DFT results

| Compound | Case | Theory | Remark | Shortest N-Ga bond distance [Å] | d_max(N–Ga) [Å] | Substrate–adsorbate bond distance d(N–Al) [Å] |
|---|---|---|---|---|---|---|
| bare GaN(10-10) | surface N atom (bonded to 3 Ga, and to Al of the adsorbate; 0.1 Å above the adsorbate-free surface's top heavy atom) beside intact adsorbed AlMe2(OiPr), coverage 1.01 per nm² | r2SCAN+rVV10 | at best metastable, as a reacted form is lower | 1.86 | 1.97 | 1.93 |